DFT results

Formula & Symmetry & experiment & Functional & Result \\
\hline
BaMgB2O5 & No. 5 & - & DFT (r2SCAN) & net magnetic moment μ 0.00 μB per atom \\
CuInCl4 & I-4 & - & hybrid DFT (HSE06) & calculated electronic band gap 2.78 eV \\
HgTl$_{4}$I$_{2}$Br$_{4}$ & P4/mnc & - & r2SCAN+rVV10 & heat of formation -0.78 eV atom⁻¹ \\
Zn$_{2}$NH$_{2}$F$_{3}$ & Pnma & - & DFT (r2SCAN) & electronic contribution to the dielectric constant from r2SCAN 2.40 \\
copper zinc gallium telluride CuZn$_{2}$GaTe$_{4}$ & I-42m & - & DD-r2SCANH with spin-orbit coupling & difference between the lowest direct and fundamental band gaps (E$_{dir}$ − E$_{g}$) in DD-r2SCANH 0.00 eV \\
LiInGa & Pnma & - & r2SCAN, from the optical spectrum & free-carrier plasma energy 4.54 eV \\
Cd6Ga7Nb3O24 & R-3c & - & DFT (r2SCAN) & mean atomic volume 12.1 Å3/atom \\
lanthanum ruthenium silicide LaRuSi & P4/nmm & - & DFT (r2SCAN) & minimum over directions of the r2SCAN phonon-limited resistivity ρ at room temperature 44.62 μΩ cm \\
sodium indium oxide Na$_{5}$InO$_{4}$ & P-42m & - & DFT (r2SCAN) & calculated electronic band gap 1.92 eV \\
InSeCl & P21/m & - & hybrid DFT (HSE06) & calculated electronic band gap 2.29 eV \\
sodium copper sulfide Na$_{3}$Cu$_{4}$S$_{4}$ & C2/m & Na3Cu4S4 (Pbam): band gap 0 eV (metallic, no gap) & r2SCAN+rVV10 & calculated electronic band gap 0.00 eV \\
intermetallic MgAg$_{2}$Zn & Fm-3m & - & PBEsol with the coupling to phonons & γ 3.21 mJ/(mol K²) \\
LiSO3F & C2/m & - & r2SCAN+rVV10 & static relative permittivity 4.0 \\
Hf5Ga3H & P63/mcm & - & a learned potential, at 300 K with vibrations, on a structure that the potential relaxed and DFT didn't & mean atomic volume at room temperature from a machine-learned force field with lattice vibrations 17.58 Å3/atom \\
strontium peroxide & I4/mmm & density 4.78 g/cm³ (tetragonal, 298 K) & r2SCAN+rVV10 & crystallographic density D$_{x}$ 4.83 g/cm^3; energy above the lowest-energy combination of other phases -114 meV atom⁻¹; E$_{coh}$ per atom 4.71 eV atom⁻¹ \\
AgRhC$_{2}$O$_{6}$ & R-3 & - & r2SCAN+D4 & net magnetic moment μ 0.00 μB per atom \\